Simulation summary

PET-MAD-S 1.6 (machine-learned potential) predicts that the Vac_Nb⁰ defect (next to 7 Nb and 1 Ta) in monoclinic Nb8Ta3 (C2/m) (in the tantalum-rich limit, using a cell of 33 atoms) has a defect formation energy of 2.7 eV.
r²SCAN+SOC gives the Sn_Al defect in rhombohedral Al3La2Pt (R-3m) (1-in-12 replacement) a substitution energy of 0.0 eV.
PBEsol predicts that the Rb_Ba defect in NiAs-type BaO (1-in-18 replacement) has a computed widest gap near the Fermi level of 2.588 eV and a computed gap between filled and empty levels of 0.000 eV. In experiments on undoped BaO (Fm-3m), the band gap is 4.2 eV (single crystal).
PBEsol gives Ca6ZnAl (C2/m) a density of states within about 0.4 eV of the Fermi level of 0.868 states/eV per atom.
rVV10 gives an atomically thin sheet of 1T-Br2V (layer count 4) (remark: not the ground state) an electron affinity of 3.5 eV.
HSE06 predicts that the Cd_Hg defect in cubic ordered Hg0.25Zn0.75S (P-43m) (1-in-4 replacement) has a substitution energy of -1.1 eV.
HSE06 predicts that monoclinic AlGaInSb3 (Pm) has a computed widest gap near the Fermi level of 0.824 eV and a computed gap between filled and empty levels of 0.824 eV.
r²SCAN predicts that tetragonal Mg4Pt4Rh4Sc3Ti (P-42m) has a density of states within about 0.4 eV of the Fermi level of 0.402 states/eV per atom.
r²SCAN+rVV10 predicts that the Vac_O⁰ defect (site 1 of 3) in monoclinic NiO5Se2 (C2/c) (32-atom simulation cell) has a net spin moment of the cell of 0.000 μB and a largest spin moment on one atom of 1.694 μB.
DD-r²SCANH gives Ta substituting for S in CaSO4 (P6422) (1 in 6) a computed widest gap near the Fermi level of 6.288 eV, a net spin moment of the cell of 1 μB and a largest spin moment on one atom of 0.277 μB.
PET-OMat-S (machine-learned potential) predicts that the Vac_Ti⁰ defect (site 2 of 2) in trigonal N2TiW (P3m1) (supercell size: 32 atoms, reference: pure elements) has a defect formation energy of 2.9 eV.
HSE06 gives tetragonal Hg3Se4Sn (I-42m) a computed band gap of 0.7 eV.